DFT results

With r2SCAN, we obtain for an aluminum atom occupying a tin lattice site (next to 2 S and 4 Se) in SnSSe (C2) (1 in 8) an a of 12.94 angstrom, a unit cell dimension b of 7.566 angstrom, a c-axis length of 7.382 angstrom, a mean distance between the dopant and its 6 nearest neighbours of 2.549 angstrom and a ΔV_atom/V_atom of -2.862 %.